Calculated properties

We ran BEEF-vdW on lead uranate (PbUO$_4$) (No. 166) and found that its crystal density is 9.62 g cm⁻³.
When ReGa3 (Cmmm) is calculated with r²SCAN, the Fermi velocity (RMS average) is 1.84 10⁵ m/s.